| Compound | Space group | Theory | Result |
|---|---|---|---|
| cesium europium zinc oxide CsEuZnO$_{3}$ | Cmcm, No. 63 | r²SCAN | volume 19 Å³ per atom |
| rubidium sodium nickel fluoride RbNaNi$_{2}$F$_{6}$ | R32, No. 155 | HSE | calculated bandgap 6.2 eV |